DFT results

Compound	Symmetry	System	Functional	Remark	Result
Sc2InN3	I4/mmm	(110) surface, 4.5 Å film	DFT (LDA)	-	calculated Eg (direct) 1.091 eV
ordered Zr0.25Ti0.75S2	#65	-	r2SCAN+rVV10	doubtful: it includes the strain energy of another functional's geometry	formation energy from the elements -1.51 eV/atom
2H-LiNbS2	P63/mmc	(11-20) surface, 8.4 Å film	DFT-PBE	-	EA 4.02 eV
SnSiGe2	I-42d	(110) surface, 8.4 Å film, hydrogen-capped	RPBE	-	E_vac − E_VBM 4.44 eV